crystal	space group	system	functional	remark	result	measured
gas-phase reaction BHCl2 → BHCl + Cl	-	-	ωB97M(2)//PBE0-D3(BJ)	not checked against measurements	ΔrH(298 K) 511.5 kJ mol⁻¹	-
hydroxylated monoclinic ZrO₂(-111) surface (4.5 bridging OH/nm²)	-	surface Zr atom (bonded to 6 O, and to N of the adsorbate; 1.2 Å below the adsorbate-free surface's top heavy atom) beside intact adsorbed SiMe3(NHSiMe3), coverage 0.75 per nm²	r2SCAN ΔSCF on r2SCAN+rVV10 geometries	its lab check passed, but had no case like this; its calibration, in a metal, may not carry over; a bond of the surface opens; less sure for a transition metal in a compound	binding energy Eb of the zirconium 3d5/2 level with respect to the vacuum level of the surface without adsorbates (calibrated to one measured line) 186.35 eV	-
amorphous SiO₂ film surface with an areal OH density of 4.1/nm²	-	MoCl5 adsorbed on a full inhibitor layer of acetic acid (bound by AcOH + OH* → C2H3O2* + H2O; 3.4 per nm²), less one molecule per cell,, 1.45 nm² cell	rev-vdW-DF2//r2SCAN+rVV10	not checked against measurements; one patch of a glass that a learned potential made; the slab has a lower form	molecular E_ads, negative for exothermic adsorption -0.94 eV	-
monoclinic HfO₂	-	H–vacancy defect pair (Hᵢ–V_Hf), charge -1, atom: Hf with 6 O at 2.03 to 2.21 Å, 3.5 Å from the defect	r2SCAN ΔSCF	such values missed their lab check, which had only other elements; the frozen core may make Hf's shifts 10 to 20% too large	EB(Hf 4f) − EB(Hf 4f, perfect crystal) -0.13 eV; initial-state component of the hafnium 4f XPS chemical shift, referenced to the defect-free host -0.13 eV; final-state contribution to the Hf 4f core-level shift relative to the perfect crystal 0.00 eV	-
monoclinic HfO2(001) on amorphous SiO2	-	O atom (bonded to 1 Si at 1.57 Å and 1 Hf at 1.94 Å with an angle of 162°; 2.8 Å from the defect's centre; 0.7 Å into the amorphous SiO2 from the interface) at an O vacancy (charge 0; 1.8 Å into the monoclinic HfO2 from the interface) in a stack	HSE06	one small model of the interface	q_IAO(O) in the ground state -0.82 e	-
cyclo[CCH(O)CHCCHCH]* → CHCCHCHCCHO* on W(110)	-	-	RPBE//rev-vdW-DF2	-	transition-state energy relative to the adsorbed reactant 0.28 eV	-
wurtzite AlN alloyed with Ca and Ti at 16.7% and 16.7% of the cation sites, respectively	-	(0001) film at -2% biaxial strain, one quasi-random Al32Ca8Ti8N48 cell, single domain	r2SCAN+rVV10	this method missed its lab check	d33,f along the film normal 3.99 pm/V	-
amorphous mixed oxide of indium, gallium and zinc in the atomic proportions 2:3:1	-	O atom (bonded to 2 In and 1 Ga; 3.10 Å from the defect) at interstitial H (charge -1; as a hydroxyl; nearest metals Ga at 2.5 Å, Ga at 2.7 Å, In at 2.8 Å, In at 3.0 Å and Ga at 3.2 Å)	LAK on r2SCAN geometries	such values missed their lab check; a learned potential made the glass; it may ionize in a larger cell; metals trap two of the electrons, and in HSE06 such forms are almost never as stable as charge +1	¹⁷O QCC (C_Q) 4.18 MHz	-
dissociation step *CH₂CNCH₂ → *CH₂N + *CH₂C on the (110) facet of RhAl terminated by both Al and Rh	-	-	RPBE//rev-vdW-DF2	-	transition-state energy relative to the adsorbed reactant 1.08 eV	-
Ta(NtBu)(NEt2)3 adsorbed on Si(100)-(2×1), with one Cl on each dimer atom	-	coverage 0.42 per nm², intact	r2SCAN+rVV10	the gap nearly closes, so it's sensitive to the cell and method	E_def(surface) 0.01 eV; adsorbate deformation energy 0.05 eV; interaction energy of the deformed adsorbate and surface -0.78 eV; non-local dispersion part of the adsorption energy -0.62 eV	-
reaction Ti(CH3CH(CH3)O)3(NH2)* → Ti(CH3CH(CH3)O)3* + NH2* on N/Ti-terminated TiN(100)	-	-	r2SCAN+rVV10//rev-vdW-DF2	this method puts whole depositions too far uphill	ΔE_rxn (species adsorbed separately) 1.81 eV	-
CH₃CH₂CH₃(ads) → CH₃CH₂CH₂(ads) + H(ads) on HfSi(210) (Si termination, b < c < a setting)	-	-	RPBE//rev-vdW-DF2	-	transition-state level on the energy profile, with the gas-phase reactant as zero 1.43 eV	-
gas-phase reaction Cu4I4 → 4 CuI	-	-	RPBE//PBE0-D3(BJ)	not checked against measurements	ΔH_298 of dissociation 585.9 kJ mol⁻¹	-
cyclo[CCCCHCH] adsorbed on Ru(10-15)	-	-	rev-vdW-DF2	this method missed its lab check	formation energy w.r.t. CH₄(g) + H₂(g) 5.37 eV	-
C₂H₄_ads → CH₂CH_ads + H_ads on silicon-terminated tetragonal MoSi₂(112)	-	-	harmonic transition-state theory on r2SCAN+rVV10//rev-vdW-DF2	the same calculation in rev-vdW-DF2 missed its lab check on barriers; the surface itself rearranges	log10 of the forward rate constant in s⁻¹ at 200 °C 0.8; log10 of the forward rate constant in s⁻¹ at 300 °C 2.9; log10 of the forward rate constant in s⁻¹ at 400 °C 4.4; log10 of the site-normalized backward rate constant in s⁻¹ at unit coverages, 300 °C 2.6; reactive sticking coefficient at 300 °C (log10) -1.4	-
BN	F-43m	Al on B's site, neutral	HSE06 (partly with r2SCAN force constants) + T-matrix and Boltzmann transport	the same calculation in r2SCAN missed its lab check	phonon thermal conductivity at 300 K and a defect density of 1 × 10¹⁷ cm⁻³ 903 W/m-K; lattice thermal conductivity (LTC) with 1 × 10^18 defects/cm^3 at T = 300 K 884 W/m-K; κ_lat(300 K) at a defect concentration of 1×10¹⁹ cm⁻³ 769 W/m-K; 300 K lattice thermal conductivity at a defect density of 1E20 cm-3 480 W/m-K; phonon thermal conductivity at 300 K and a defect density of 1 × 10²¹ cm⁻³ 212 W/m-K	-
cobalt–nickel neutral-atom pair in isolation	-	lowest electronic state found, head-on collision, by centre-of-mass energy	scalar-relativistic MP2	not checked against measurements; far from CCSD(T), as second order isn't enough	closest-approach distance at 30 eV 1.144 angstrom	-
O-substituted wurtzite Al₀.₇₅Sc₀.₂₅N (anion-site fraction 6.25%) with compensating cation vacancies (cation-site fraction 2.08%)	-	(0001) film at -2% biaxial strain, one quasi-random Al35Sc12N45O3 cell, single domain	r2SCAN+rVV10	-	piezoelectric tensor component e33 at fixed internal coordinates -0.60 C/m2; internal-strain part of the piezoelectric stress constant e33 2.16 C/m2; clamped-ion elastic constant C33 419 GPa	-
copper impurity at the CSL Σ9 (221)[1-10] symmetric tilt boundary in fcc aluminum	-	most stable interstitial site, one solute atom per 0.96 nm²	r2SCAN	this method missed its lab check	energy change on moving the solute from a substitutional site in bulk Al to the segregation site -0.36 eV	-
tetragonal polymorph of HfO₂ (P42/nmc) with cerium replacing 9.38% of the host cations	-	stress-free, one quasi-random Hf29Ce3O64 cell	PBEsol	not checked against measurements	calculated band gap Eg (counting any defect levels) 2.30 eV	-
boron-doped diamond (Fd-3m, 1.56% of C sites substituted, 2.8×10²¹ cm⁻³)	-	periodic array of neutral dopants, at the undoped r2SCAN lattice	r2SCAN	not checked against measurements	(E_VBM − EF)_SOC − (E_VBM − EF)_noSOC for the rigid-band pristine host with the same number of holes 0.004 eV	-
clean Cu(111) surface	-	reaction Ru(tmm)(CO)3 → Ru(tmm)(CO)2* + CO* (Ru(tmm)(CO)3 = tricarbonyl(trimethylenemethane)ruthenium) at a full inhibitor layer of butylphosphonic acid (bound by BuPO3H2 → PC4H10O3* + ½ H2; 5.4 per nm²), 1.48 nm² cell, gas at 10 Pa	transition-state theory on rev-vdW-DF2//r2SCAN+rVV10	not checked against measurements; a higher saddle may lie on the way; a product has no bond to the surface, and might desorb; a surface atom is drawn up, over an unknown barrier; an unconfirmed saddle; the inhibitors move aside, over an unknown barrier; the product can fall back, so it assumes a further step that takes 1 s; with estimated vibrations	log10 of the net rate per site in s⁻¹ at 150 °C, for this reaction in the absence of competing ones -40.6; log10 of the net rate per site in s⁻¹ at 250 °C, for this reaction in the absence of competing ones -35.3; log10 of the net rate per site in s⁻¹ at 350 °C, for this reaction in the absence of competing ones -31.8	-
gas-phase dissociative ionization e⁻ + Si(OH)2(OEt) → Si(OH)(OEt)⁺ + OH + 2 e⁻	-	-	r2SCAN-D4//ωB97X-D3(BJ)	not checked against measurements	0 K thermochemical threshold energy 11.93 eV	-
clean Ge(100)-p(2×2) surface with asymmetric dimers	-	surface Ge atom (bonded to 2 Ge, and to O of the adsorbate; 0.2 Å above the adsorbate-free surface's top heavy atom) beside reacted N2O (split into N2 (with no bond to the surface) and O (on Ge)), coverage 0.78 per nm²	r2SCAN ΔSCF on r2SCAN+rVV10 geometries	a 3p hole stands in for the 3d one; other products may be lower	binding energy Eb of the germanium 3d5/2 level with respect to the vacuum level of the surface without adsorbates (calibrated to one measured line) 33.86 eV; Ge 3d5/2 BE shift from the substrate signal 0.06 eV; Ge 3d5/2 CLS in the initial-state approximation, relative to the substrate peak -0.25 eV; Ge 3d5/2 core-level shift from the substrate line (final-state part only) 0.31 eV	-
surface-bound CO₂ on silicon-terminated Mo₅Si₃(110)	-	-	detailed balance with unit sticking on r2SCAN+rVV10//rev-vdW-DF2	the same calculation in rev-vdW-DF2 missed its lab check on binding energies	log10 of the rate constant for desorption in s⁻¹ at 200 °C 8.8; log10 of the rate constant for desorption in s⁻¹ at 300 °C 10.1; log10 of the rate constant for desorption in s⁻¹ at 400 °C 10.9	-
the gas-phase reaction BMe2(NHtBu) → BMe2(NH2) + Me2C=CH2	-	-	r2SCAN-D4//PBE0-D3(BJ)	not checked against measurements	ΔH_rxn at 298 K 54.0 kJ mol⁻¹	-
Cu₂As	P4/nmm, no. 129	-	RPBE	-	lattice parameter a 3.8631 angstrom; cell length c 5.9968 angstrom	a = 3.788, c = 5.942 Å (Cu2Sb type)
the reaction Mo(NH)Br4* → Mo(NH)Br3* + Br* on Mo/N-terminated β-Mo2N(001)	-	-	RPBE//rev-vdW-DF2	this method puts whole depositions too far uphill; the program warned about an electronic state	ΔE_rxn (species adsorbed separately) -0.65 eV	-
alpha-Al₂O₃	R-3c, no. 167	Fe interstitial (Feᵢ), charge +2, no free-carrier scattering, 1e20 defects/cm³	r2SCAN + T-matrix and Boltzmann transport	this method missed its lab check on dopants that give free carriers; the defect's scattering is probably a little low	average phonon-defect scattering rate at 2 THz 1.1 ns⁻¹; average phonon-defect scattering rate at 3 THz 5.6 ns⁻¹; average phonon-defect scattering rate at 4 THz 19 ns⁻¹; average phonon-defect scattering rate at 6 THz 150 ns⁻¹; average phonon-defect scattering rate at 8 THz 200 ns⁻¹; average phonon-defect scattering rate at 12 THz 190 ns⁻¹	-
Ni2Al3	P-3m1	(01-11) surface, outer planes as cut: Ni/Al/Al/Ni at depths of 0.0/0.4/1.4/1.8 Å, axes: 4.0 × 4.0 × 4.9 Å	RPBE//rev-vdW-DF2	not checked against measurements	surface formation energy (at mid-range chemical potentials) 2.22 J/m2	-
amorphous mixed oxide of indium, gallium and zinc in the atomic proportions 4:1:1	-	In atom (neighbours O at 2.03, 2.06, 2.06 and 2.11 Å; nearest metal Zn at 3.15 Å; 2.37 Å from the defect) at an O vacancy (charge +2; the missing O was bonded to 3 In and 1 Ga; nearest metals In at 2.2 Å, In at 2.4 Å, Ga at 2.6 Å, In at 2.8 Å and In at 3.8 Å)	HSE06 ΔSCF on r2SCAN geometries	not checked against measurements; a learned potential made the glass; without the cell's charged background, about 0.2 eV higher per unit of positive charge	ΔBE(In 3d) relative to the In mean in the defect-free film 0.92 eV	-
amorphous InGaZnO4	-	Zn atom (neighbours O at 1.93, 2.06, 2.11 and 2.44 Å; H at 1.71 Å; nearest metal Zn at 2.72 Å; 1.71 Å from the defect) at an O vacancy holding two H (charge 0; as two H on metals; the missing O was bonded to 2 In, 1 Ga and 1 Zn; nearest metals Ga at 2.1 Å, In at 2.2 Å, Zn at 2.3 Å, In at 2.5 Å and Zn at 3.2 Å)	LAK ΔSCF on r2SCAN geometries	not checked against measurements; a learned potential made the glass	ΔBE(Zn 2p) relative to the Zn mean in the defect-free film -0.43 eV	-